Relaxed structures from a DFT study of these cases, among others:
- a bilayer of PtSSe (S-Pt-Se from the bottom) on PtS2 in AbC AbC stacking; sites lettered from the bottom, anions in capitals, strained to a common lattice
- a bilayer of PtSSe (S-Pt-Se from the bottom) on PtS2 in AbC BcA stacking; sites lettered from the bottom, anions in capitals, strained to a common lattice
- a bilayer of PtSSe (S-Pt-Se from the bottom) on PtS2 midway between AbC AbC and AbC BcA stacking; sites lettered from the bottom, anions in capitals, strained to a common lattice
- a bilayer of PtSSe (S-Pt-Se from the bottom) on PtS2 in AbC CaB stacking; sites lettered from the bottom, anions in capitals, strained to a common lattice
- a bilayer of PtSSe (S-Pt-Se from the bottom) on PtS2 sliding from AbC AbC to AbC BcA stacking; sites lettered from the bottom, anions in capitals, strained to a common lattice
- a bilayer of PtSSe (S-Pt-Se from the bottom) on PtS2 with its upper layer shifted 1/6 of the cell's long diagonal from AbC CaB stacking; sites lettered from the bottom, anions in capitals, strained to a common lattice
- a bilayer of PtSSe (S-Pt-Se from the bottom) on PtS2 with its upper layer shifted 5/12 of the cell's long diagonal from AbC CaB stacking; sites lettered from the bottom, anions in capitals, strained to a common lattice
- a bilayer of PtSSe (S-Pt-Se from the bottom) on PtS2 with its upper layer shifted 7/12 of the cell's long diagonal from AbC CaB stacking; sites lettered from the bottom, anions in capitals, strained to a common lattice

They can include metastable forms, forms that only their symmetry keeps from distorting, and reference structures, such as a clean host or a free molecule. Many lattices were held, and may come from another functional.

A free-standing sheet (2 Pt, 3 S and 1 Se atoms), relaxed in r2SCAN+rVV10:
6
Lattice="3.0872 -1.7824 0 3.0872 1.7824 0 0 0 23" pbc="T T F"
S 0 0 7.111
Pt 2.058 0 8.338
S 4.116 0 9.566
S 4.116 0 13.264
Pt 0 0 14.511
Se 2.058 0 15.889

A free-standing sheet (2 Pt, 3 S and 1 Se atoms), relaxed in r2SCAN+rVV10 with the layers' lateral shift held:
6
Lattice="3.0872 -1.7824 0 3.0872 1.7824 0 0 0 23" pbc="T T F"
S 0.001 0 7.277
Pt 2.061 0 8.505
S 4.112 0 9.731
S 5.149 0 13.098
Pt 1.027 0 14.343
Se 3.086 0 15.723

A free-standing sheet (2 Pt, 3 S and 1 Se atoms), relaxed in r2SCAN+rVV10:
6
Lattice="3.0872 -1.7824 0 3.0872 1.7824 0 0 0 23" pbc="T T F"
S 0 0 7.628
Pt 2.058 0 8.862
S 4.116 0 10.079
S 0 0 12.751
Pt 2.058 0 13.986
Se 4.116 0 15.372

A free-standing sheet (2 Pt, 3 S and 1 Se atoms), relaxed in r2SCAN+rVV10 with the layers' lateral shift held:
6
Lattice="3.0872 -1.7824 0 3.0872 1.7824 0 0 0 23" pbc="T T F"
S 6.173 0 7.527
Pt 2.055 0 8.759
S 4.12 0 9.979
S 0.51 0 12.85
Pt 2.576 0 14.09
Se 4.632 0 15.473

A free-standing sheet (2 Pt, 3 S and 1 Se atoms), relaxed in r2SCAN+rVV10 with the layers' lateral shift held:
6
Lattice="3.0872 -1.7824 0 3.0872 1.7824 0 0 0 23" pbc="T T F"
S 0 0 7.436
Pt 2.056 0 8.666
S 4.118 0 9.89
S 1.027 0 12.94
Pt 3.089 0 14.183
Se 5.146 0 15.564

A free-standing sheet (2 Pt, 3 S and 1 Se atoms), relaxed in r2SCAN+rVV10 with the layers' lateral shift held:
6
Lattice="3.0872 -1.7824 0 3.0872 1.7824 0 0 0 23" pbc="T T F"
S 0 0 7.426
Pt 2.058 0 8.655
S 4.116 0 9.88
S 1.543 0 12.949
Pt 3.602 0 14.194
Se 5.66 0 15.574

A free-standing sheet (2 Pt, 3 S and 1 Se atoms), relaxed in r2SCAN+rVV10:
6
Lattice="3.0872 -1.7824 0 3.0872 1.7824 0 0 0 23" pbc="T T F"
S 0 0 7.441
Pt 2.058 0 8.67
S 4.116 0 9.896
S 2.058 0 12.934
Pt 4.116 0 14.178
Se 0 0 15.559

A free-standing sheet (2 Pt, 3 S and 1 Se atoms), relaxed in r2SCAN+rVV10 with the layers' lateral shift held:
6
Lattice="3.0872 -1.7824 0 3.0872 1.7824 0 0 0 23" pbc="T T F"
S 6.173 0 7.263
Pt 2.057 0 8.491
S 4.119 0 9.717
S 3.084 0 13.113
Pt 5.147 0 14.358
Se 1.031 0 15.737

A free-standing sheet (2 Pt, 3 S and 1 Se atoms), relaxed in rev-vdW-DF2:
6
Lattice="3.1045 -1.7924 0 3.1045 1.7924 0 0 0 23" pbc="T T F"
S 0 0 7.154
Pt 2.07 0 8.383
S 4.139 0 9.611
S 4.139 0 13.21
Pt 0 0 14.458
Se 2.07 0 15.846

A free-standing sheet (2 Pt, 3 S and 1 Se atoms), relaxed in rev-vdW-DF2 with the layers' lateral shift held:
6
Lattice="3.1045 -1.7924 0 3.1045 1.7924 0 0 0 23" pbc="T T F"
S 0.001 0 7.325
Pt 2.073 0 8.555
S 4.135 0 9.781
S 5.179 0 13.04
Pt 1.032 0 14.286
Se 3.103 0 15.675

A free-standing sheet (2 Pt, 3 S and 1 Se atoms), relaxed in rev-vdW-DF2:
6
Lattice="3.1045 -1.7924 0 3.1045 1.7924 0 0 0 23" pbc="T T F"
S 0 0 7.744
Pt 2.07 0 8.982
S 4.139 0 10.197
S 0 0 12.624
Pt 2.07 0 13.858
Se 4.139 0 15.257

A free-standing sheet (2 Pt, 3 S and 1 Se atoms), relaxed in rev-vdW-DF2 with the layers' lateral shift held:
6
Lattice="3.1045 -1.7924 0 3.1045 1.7924 0 0 0 23" pbc="T T F"
S 6.207 0 7.618
Pt 2.065 0 8.853
S 4.145 0 10.073
S 0.511 0 12.748
Pt 2.591 0 13.987
Se 4.659 0 15.382

A free-standing sheet (2 Pt, 3 S and 1 Se atoms), relaxed in rev-vdW-DF2 with the layers' lateral shift held:
6
Lattice="3.1045 -1.7924 0 3.1045 1.7924 0 0 0 23" pbc="T T F"
S 6.208 0 7.488
Pt 2.067 0 8.719
S 4.142 0 9.944
S 1.032 0 12.877
Pt 3.107 0 14.121
Se 5.175 0 15.513

A free-standing sheet (2 Pt, 3 S and 1 Se atoms), relaxed in rev-vdW-DF2 with the layers' lateral shift held:
6
Lattice="3.1045 -1.7924 0 3.1045 1.7924 0 0 0 23" pbc="T T F"
S 0 0 7.459
Pt 2.069 0 8.69
S 4.14 0 9.916
S 1.552 0 12.904
Pt 3.622 0 14.151
Se 5.692 0 15.541

A free-standing sheet (2 Pt, 3 S and 1 Se atoms), relaxed in rev-vdW-DF2:
6
Lattice="3.1045 -1.7924 0 3.1045 1.7924 0 0 0 23" pbc="T T F"
S 0 0 7.469
Pt 2.07 0 8.699
S 4.139 0 9.927
S 2.07 0 12.894
Pt 4.139 0 14.141
Se 0 0 15.531

A free-standing sheet (2 Pt, 3 S and 1 Se atoms), relaxed in rev-vdW-DF2 with the layers' lateral shift held:
6
Lattice="3.1045 -1.7924 0 3.1045 1.7924 0 0 0 23" pbc="T T F"
S 6.208 0 7.302
Pt 2.068 0 8.531
S 4.142 0 9.759
S 3.102 0 13.062
Pt 5.176 0 14.309
Se 1.036 0 15.698

A free-standing sheet (2 Pt, 3 S and 1 Se atoms), relaxed in optB86b-vdW:
6
Lattice="3.1021 -1.791 0 3.1021 1.791 0 0 0 23" pbc="T T F"
S 0 0 7.153
Pt 2.068 0 8.382
S 4.136 0 9.611
S 4.136 0 13.209
Pt 0 0 14.459
Se 2.068 0 15.847

A free-standing sheet (2 Pt, 3 S and 1 Se atoms), relaxed in optB86b-vdW with the layers' lateral shift held:
6
Lattice="3.1021 -1.791 0 3.1021 1.791 0 0 0 23" pbc="T T F"
S 0.001 0 7.32
Pt 2.071 0 8.551
S 4.131 0 9.778
S 5.175 0 13.043
Pt 1.031 0 14.29
Se 3.1 0 15.68

A free-standing sheet (2 Pt, 3 S and 1 Se atoms), relaxed in optB86b-vdW:
6
Lattice="3.1021 -1.791 0 3.1021 1.791 0 0 0 23" pbc="T T F"
S 0 0 7.732
Pt 2.068 0 8.971
S 4.136 0 10.187
S 0 0 12.634
Pt 2.068 0 13.869
Se 4.136 0 15.269

A free-standing sheet (2 Pt, 3 S and 1 Se atoms), relaxed in optB86b-vdW with the layers' lateral shift held:
6
Lattice="3.1021 -1.791 0 3.1021 1.791 0 0 0 23" pbc="T T F"
S 6.202 0 7.605
Pt 2.064 0 8.841
S 4.142 0 10.062
S 0.511 0 12.759
Pt 2.589 0 13.999
Se 4.655 0 15.395

A free-standing sheet (2 Pt, 3 S and 1 Se atoms), relaxed in optB86b-vdW with the layers' lateral shift held:
6
Lattice="3.1021 -1.791 0 3.1021 1.791 0 0 0 23" pbc="T T F"
S 6.203 0 7.481
Pt 2.066 0 8.713
S 4.139 0 9.939
S 1.031 0 12.882
Pt 3.104 0 14.127
Se 5.171 0 15.52

A free-standing sheet (2 Pt, 3 S and 1 Se atoms), relaxed in optB86b-vdW with the layers' lateral shift held:
6
Lattice="3.1021 -1.791 0 3.1021 1.791 0 0 0 23" pbc="T T F"
S 0 0 7.454
Pt 2.068 0 8.686
S 4.137 0 9.913
S 1.55 0 12.908
Pt 3.62 0 14.155
Se 5.687 0 15.546

A free-standing sheet (2 Pt, 3 S and 1 Se atoms), relaxed in optB86b-vdW:
6
Lattice="3.1021 -1.791 0 3.1021 1.791 0 0 0 23" pbc="T T F"
S 0 0 7.464
Pt 2.068 0 8.695
S 4.136 0 9.924
S 2.068 0 12.897
Pt 4.136 0 14.145
Se 0 0 15.536

A free-standing sheet (2 Pt, 3 S and 1 Se atoms), relaxed in optB86b-vdW with the layers' lateral shift held:
6
Lattice="3.1021 -1.791 0 3.1021 1.791 0 0 0 23" pbc="T T F"
S 6.203 0 7.298
Pt 2.066 0 8.528
S 4.139 0 9.757
S 3.099 0 13.064
Pt 5.172 0 14.312
Se 1.035 0 15.702

A free-standing sheet (2 Pt, 3 S and 1 Se atoms), relaxed in LDA:
6
Lattice="3.0789 -1.7776 0 3.0789 1.7776 0 0 0 23" pbc="T T F"
S 0 0 7.24
Pt 2.053 0 8.435
S 4.105 0 9.63
S 4.105 0 13.192
Pt 0 0 14.405
Se 2.053 0 15.76

A free-standing sheet (2 Pt, 3 S and 1 Se atoms), relaxed in LDA with the layers' lateral shift held:
6
Lattice="3.0789 -1.7776 0 3.0789 1.7776 0 0 0 23" pbc="T T F"
S 0 0 7.435
Pt 2.056 0 8.631
S 4.101 0 9.825
S 5.135 0 12.996
Pt 1.023 0 14.208
Se 3.078 0 15.565

A free-standing sheet (2 Pt, 3 S and 1 Se atoms), relaxed in LDA:
6
Lattice="3.0789 -1.7776 0 3.0789 1.7776 0 0 0 23" pbc="T T F"
S 0 0 7.944
Pt 2.053 0 9.152
S 4.105 0 10.335
S 0 0 12.486
Pt 2.053 0 13.687
Se 4.105 0 15.057

A free-standing sheet (2 Pt, 3 S and 1 Se atoms), relaxed in LDA with the layers' lateral shift held:
6
Lattice="3.0789 -1.7776 0 3.0789 1.7776 0 0 0 23" pbc="T T F"
S 6.155 0 7.819
Pt 2.046 0 9.023
S 4.114 0 10.21
S 0.504 0 12.611
Pt 2.572 0 13.815
Se 4.622 0 15.182

A free-standing sheet (2 Pt, 3 S and 1 Se atoms), relaxed in LDA with the layers' lateral shift held:
6
Lattice="3.0789 -1.7776 0 3.0789 1.7776 0 0 0 23" pbc="T T F"
S 6.157 0 7.626
Pt 2.05 0 8.825
S 4.109 0 10.017
S 1.022 0 12.804
Pt 3.082 0 14.014
Se 5.133 0 15.375

A free-standing sheet (2 Pt, 3 S and 1 Se atoms), relaxed in LDA with the layers' lateral shift held:
6
Lattice="3.0789 -1.7776 0 3.0789 1.7776 0 0 0 23" pbc="T T F"
S 0 0 7.576
Pt 2.052 0 8.773
S 4.106 0 9.967
S 1.538 0 12.854
Pt 3.593 0 14.067
Se 5.645 0 15.425

A free-standing sheet (2 Pt, 3 S and 1 Se atoms), relaxed in LDA:
6
Lattice="3.0789 -1.7776 0 3.0789 1.7776 0 0 0 23" pbc="T T F"
S 0 0 7.581
Pt 2.053 0 8.777
S 4.105 0 9.973
S 2.053 0 12.848
Pt 4.105 0 14.062
Se 0 0 15.419

A free-standing sheet (2 Pt, 3 S and 1 Se atoms), relaxed in LDA with the layers' lateral shift held:
6
Lattice="3.0789 -1.7776 0 3.0789 1.7776 0 0 0 23" pbc="T T F"
S 0 0 7.403
Pt 2.051 0 8.598
S 4.107 0 9.793
S 3.077 0 13.028
Pt 5.133 0 14.241
Se 1.027 0 15.597

A free-standing sheet (2 Pt, 3 S and 1 Se atoms), relaxed in r2SCAN+rVV10 with the layers' lateral shift held:
6
Lattice="3.0872 -1.7824 0 3.0872 1.7824 0 0 0 23" pbc="T T F"
S 3.087 1.781 7.361
Pt 2.057 -0.002 8.59
S 4.117 0.004 9.815
S 1.028 0.442 13.014
Pt 3.088 0.448 14.258
Se 5.146 0.447 15.639
